DFT results

Ga4 Ge3 Se4 Sn1 (Cm)
functional: HISS
calculated band gap: 0.28 eV

Ca2 S2 Se2 Sn1 (Pbam)
functional: r2SCAN+D3(BJ)-ATM
electron band mass: 0.32 m0